Calculated properties

[r²SCAN with HSE06 band edges] rhombohedral Mg3 O6 Te1 (space group No. 148), Mn_Mg: unpaired electron number in the q = +2 state = 3, unpaired electron number in the q = +1 state = 4, unpaired electron number in the q = 0 state = 5
[r²SCAN+rVV10 with HSE06 band edges] tetragonal Ag1 Al3 As2 Te2 (space group No. 115), Si_Al, Wyckoff position 1d (0, 0, 0.5): unpaired electron number in the q = +1 state = 0.00, unpaired electron number in the q = 0 state = 1, unpaired electron number in the q = -1 state = 0.00
[r²SCAN with HSE06 band edges] monoclinic O15 Pb5 Ti1 Zr4 (space group No. 8), Bi_Pb, on the 2a site, fractional coordinates -0.0, 0, 0.41: unpaired electron number in the q = +1 state = 0.00, unpaired electron number in the q = 0 state = 1, unpaired electron number in the q = -3 state = 0.00
[r²SCAN with HSE06 band edges] tetragonal Cu1 Li1 O1 (space group No. 139), O_i (remark: further charges may be stable): unpaired electron number in the q = 0 state = 2, unpaired electron number in the q = -1 state = 1, unpaired electron number in the q = -2 state = 0.00
[r²SCAN with HSE06 band edges] tetragonal ordered Cd0.2Zn0.8O (space group No. 119), Li_Zn, Wyckoff position 4e at (0, 0, 0.2) (remark: further charges may be stable): unpaired electron number in the q = 0 state = 1, unpaired electron number in the q = -1 state = 0.00
[r²SCAN with HSE06 band edges] zinc-blende ZnS, Li_Zn (remark: further charges may be stable): unpaired electron number in the q = 0 state = 1, unpaired electron number in the q = -1 state = 0.00
[r²SCAN with HSE06 band edges] triclinic Ca2 O10 Si2 Ti1 Zr1 (space group No. 2), N_O, Wyckoff 2i, at 0.39 0.24 0.57 in direct coordinates: unpaired electron number in the q = +3 state = 0.00, unpaired electron number in the q = +2 state = 1, unpaired electron number in the q = +1 state = 0.00, unpaired electron number in the q = -1 state = 0.00
[r²SCAN with HSE06 band edges] orthorhombic Al1 O6 Y3 (space group No. 36), Cl_O, on the 4a site, fractional coordinates 0, 0.45, 0.71: unpaired electron number in the q = +1 state = 0.00, unpaired electron number in the q = 0 state = 1, unpaired electron number in the q = -1 state = 0.00
[r²SCAN with HSE06 band edges] orthorhombic Ba1 O3 Ti1 (space group No. 20), F_O, on the 4b lattice site at 0, 0.52, 0.25 (remark: further charges may be stable): unpaired electron number in the q = +1 state = 0.00, unpaired electron number in the q = 0 state = 1
[r²SCAN with HSE06 band edges] CuInW2O8 (space group C2/c), In on W's site (remark: further charges may be stable): unpaired electron number in the q = -2 state = 1, unpaired electron number in the q = -3 state = 0.00
[r²SCAN with HSE06 band edges] YPS4 (space group I41/acd), Ca on Y's site, site 8a at 0 0.25 0.38: unpaired electron number in the q = +1 state = 0.00, unpaired electron number in the q = 0 state = 1, unpaired electron number in the q = -1 state = 0.00
[r²SCAN+rVV10 with HSE06 band edges] trigonal ordered Mg0.5Zn0.5Se (space group No. 156), Mn_Mg (remark: further charges may be stable): unpaired electron number in the q = 0 state = 5
[r²SCAN with HSE06 band edges] stillwellite-type BaBPO5, B_i: unpaired electron number in the q = +3 state = 0.00, unpaired electron number in the q = +1 state = 0.00, unpaired electron number in the q = 0 state = 1, unpaired electron number in the q = -2 state = 1, unpaired electron number in the q = -3 state = 0.00
[r²SCAN+rVV10 with HSE06 band edges] tetragonal Ga2 Se2 Te1 (space group No. 109), V_Te (remark: further charges may be stable): unpaired electron number in the q = +2 state = 0.00, unpaired electron number in the q = 0 state = 0.00, unpaired electron number in the q = -1 state = 1, unpaired electron number in the q = -2 state = 0.00
[r²SCAN+rVV10 with HSE06 band edges] tetragonal ordered SrSe0.75S0.25 (space group No. 123), V_S (remark: further charges may be stable): unpaired electron number in the q = +2 state = 0.00, unpaired electron number in the q = +1 state = 1, unpaired electron number in the q = 0 state = 0.00
[r²SCAN with HSE06 band edges] rhombohedral B6 Hf1 O18 Sr7 (space group No. 148), Ni_Hf (remark: further charges may be stable): unpaired electron number in the q = 0 state = 0.00, unpaired electron number in the q = -1 state = 1, unpaired electron number in the q = -2 state = 2, unpaired electron number in the q = -3 state = 1, unpaired electron number in the q = -4 state = 0.00